Formula & Symmetry & Case & measured & Theory & Remark & E_f [eV] \\
\hline
TiNbSr2O6 & No. 123 & neutral oxygen vacancy (next to 2 Ti), 30-atom cell, chemical potentials of the pure elements & - & DFT-PBEsol & - & 6.07 \\
TiMoS3Se & P3m1 & neutral Mo-on-Se antisite (next to 3 Mo), 36-atom cell, from the pure elements & - & PET-OMAD-S (machine-learned potential) & doubtful: it includes the strain energy of another functional's geometry & 3.47 \\
InScSb2Te6 & - & neutral indium on the antimony site (site 1 of 2) in a sheet, 20-atom cell, chemical potentials of the pure elements & - & DFT-PBEsol & - & -0.24 \\
Cd4HgSe2Te3 & Imm2 & neutral Se vacancy (site 2 of 2), 30-atom cell, from the pure elements & - & PET-OMat-S (machine-learned potential) & - & 2.41 \\
Hf3ZrSe5Te3 & Pm & neutral Zr-on-Hf antisite (site 3 of 3), 24-atom cell, from the pure elements & - & r2SCAN+rVV10 & doubtful: it includes the strain energy of another functional's geometry & -0.15 \\
Sn9Si & No. 8 & neutral tin vacancy (site 5 of 9), 30-atom simulation cell, Sn-rich chemical potentials & - & DFT (LDA) & doubtful: it includes the strain energy of another functional's geometry & 1.93 \\
Cu3PSe4 & No. 31 & neutral selenium vacancy (site 3 of 3), 32-atom cell, chemical potentials of the pure elements & - & PET-OMAD-S+D3(BJ) (machine-learned potential) & - & 2.05 \\
Si2CGe & Pm & neutral Ge vacancy (site 2 of 2), 32-atom cell, from the pure elements & - & DFT-r2SCAN & doubtful: it includes the strain energy of another functional's geometry & 2.83 \\
Al2GaInN4 & No. 6 & neutral indium on the gallium site, 32-atom cell, chemical potentials of the pure elements & - & DFT (LDA) & doubtful: it includes the strain energy of another functional's geometry & 1.52 \\
In4PAs3 & I-42m & neutral As vacancy (site 2 of 2), 32-atom cell, from the pure elements & - & PET-OMAD-S (machine-learned potential) & - & 2.25 \\
Fe & No. 139 & neutral oxygen interstitial, 32-atom cell, chemical potentials of the pure elements & - & optB86b-vdW & doubtful: it includes the strain energy of another functional's geometry & -0.95 \\
ZrSSe & P-6m2 & neutral Se vacancy, 24-atom cell, from the pure elements & - & PBE+D3(BJ) & - & 2.15 \\
Mo & Im-3m & neutral Mo vacancy, 32-atom cell, from the pure elements & Mo (Im-3m): vacancy formation energy 3.2 eV (monovacancy formation enthalpy, quenching) & r2SCAN+SOC & doubtful: it includes the strain energy of another functional's geometry & 3.13 \\
HfTaNb2C4 & P4mm & neutral Nb vacancy (site 1 of 2), 32-atom cell, from the pure elements & - & DFT-PBEsol & - & 5.23 \\
ZnMg7O8 & No. 65 & neutral magnesium vacancy (site 3 of 3), 32-atom cell, chemical potentials of the pure elements & - & PET-OMat-S (machine-learned potential) & - & 7.42 \\
Sc4AlN5 & C2/m & neutral Al-on-Sc antisite (site 1 of 2), 30-atom cell, from the pure elements & - & PET-OMat-S+D3(BJ) (machine-learned potential) & - & 1.97 \\
SnSi2Ge3 & No. 44 & neutral germanium vacancy (next to 2 Ge and 2 Sn), 30-atom cell, chemical potentials of the pure elements & - & SevenNet-l3i5 (machine-learned potential) & - & 1.02 \\
TiCrCo4 & F-43m & neutral Co-on-Ti antisite, 24-atom cell, from the pure elements & - & DFT-PBE & - & 2.09 \\
MoSTe & - & neutral sulfur vacancy in a sheet, +1% equibiaxial in-plane strain on a 36-atom cell, with the pure elements as reservoirs & - & DFT-PBE & - & 3.10 \\
atokite (SnPd3) & - & neutral palladium vacancy, 32-atom simulation cell, Pd-rich chemical potentials & - & DFT-PBE & - & 1.15 \\
W2Ta2GeSi7 & No. 8 & neutral silicon vacancy (site 3 of 7), 36-atom cell, chemical potentials of the pure elements & - & DFT-PBE & doubtful: it includes the strain energy of another functional's geometry & 2.57 \\
Zr4HfN5 & No. 166 & neutral zirconium vacancy (site 1 of 2), 30-atom cell, chemical potentials of the pure elements & - & DFT-PBE & - & 3.04 \\
sulphotsumoite (Bi3Te2S) & - & neutral native sulfur interstitial, 36-atom cell, chemical potentials of the pure elements & - & r2SCAN+D4 & doubtful: it includes the strain energy of another functional's geometry & 1.15 \\
Ti2CSn MAX phase & No. 194 & neutral native carbon interstitial, biaxial ε∥ = +1.6%, (0001) plane in the ordered lattice's basis, cell size 32 atoms, μi at pure-element values & - & PET-OMAD-S (machine-learned potential) & - & 2.23 \\